(101)-oriented α-cristobalite SiO2 with 4.9 single surface silanol groups per square nanometer, etch step (*O)SiF2(CH3) + HF(g) + H2O(g) → *OH + H2O(g) + SiF3(CH3)(g) (HF breaking the last Si-O back bond, with H2O as the proton's relay), in-plane cell area of 1.63 nm² by rev-vdW-DF2//r2SCAN+rVV10 (remark: r2SCAN+rVV10 missed its lab check on barriers) -> E_act (adsorbed reactants → TS) 0.95 eV, barrier height relative to the separated reactants -0.41 eV, Ea,rev (from adsorbed products) 0.60 eV, overall energy barrier (largest increase from any state to a subsequent one, including desorption) 1.32 eV
a single Mg adatom on Si(111), with one F on each top Si atom by r2SCAN+rVV10 (remark: an idealized termination) -> shortest distance to an F atom at the transition state of the lowest-barrier hop 2.00 Å, height above the topmost atom of the clean surface at the saddle point of the lowest-barrier hop 1.14 Å, unsigned Hirshfeld spin moment of the adatom in the transition state for the easiest hop 0.81 μB
GaN(10-10) with 4.1 × 10¹⁴ NH2 cm⁻² replaced by Br, starting from one NH2 per top Ga and one H per top N, removal of one surface atom as GaBr3(g), cell area 0.99 nm² by RPBE//r2SCAN+rVV10 (remark: not checked against measurements; an upper bound) -> removal energy of the most easily removed site found, with surface species providing any ligands 6.28 eV
Ir (space group Fm-3m), solute element Si at the (111)-oriented free surface, unreconstructed vicinal (332), close-packed B-type steps (triangular microfacet), terrace width 12.5 Å, one Si per 8.1 Å of step length, Si adatom at an hcp terrace site by PBEsol (remark: converged only to about 0.04 eV) -> work function minus that of the bare surface -0.19 eV
gas-phase ligand exchange Ni(Me-amd)2 + SiH2Cl2 → Ni(Me-amd)Cl + SiH2ClN(C(CH3)(NCH3))(CH3), Me-amd: N,N'-dimethylacetamidinate by PBE0-D3(BJ)//ωB97X-D3(BJ) (remark: not checked against measurements) -> enthalpy change from reactants to products at 298 K -21.9 kJ/mol
GaP (F-43m) with Zn on 6.25% of the Ga sites (1.5×10²¹ cm⁻³), periodic array of neutral dopants, at the undoped r2SCAN lattice, no spin-orbit coupling by TASK on r2SCAN geometries (remark: the same calculation in HSE06 missed its lab check) -> calculated doping-induced band gap change between the host-like band edges -0.034 eV
reactant complex of the gas-phase reaction Hf(MeCp)2(CH3)2 + Si(OH)2(OSiH3)2 → Hf(OSi(OH)(OSiH3)2)(MeCp)2(CH3) + CH4, singlet; second reactant: a molecular model of a geminal silanol; surface modeled: silica by r2SCAN-D4//ωB97X-D3(BJ) (remark: not checked against measurements) -> ΔH_298 with respect to the isolated reactants -28.3 kJ/mol
Al1 Ru1 (space group Pm-3m), Ca_Al, chemical-potential range limited by precipitation of the pure elements or by vacancies forming spontaneously, without other compounds as competing phases by optB86b-vdW on r2SCAN geometries (remark: not checked against measurements) -> solution energy of Ca under Ru-rich conditions, relative to bulk Ca 2.02 eV, solution energy of Ca under Al-rich conditions, relative to bulk Ca 3.28 eV